DFT results

r²SCAN+rVV10 shifted to the HSE06 gap run on C28H40N2 [P-1, No. 2] finished: refractive index in the long-wavelength limit = 1.69, high-frequency dielectric constant ε∞ = 2.85, real part of the complex refractive index at 589 nm = 1.72, Δn(λ → ∞) = 0.216, birefringence at a wavelength of 589 nm = 0.247, Abbe number Vd = 27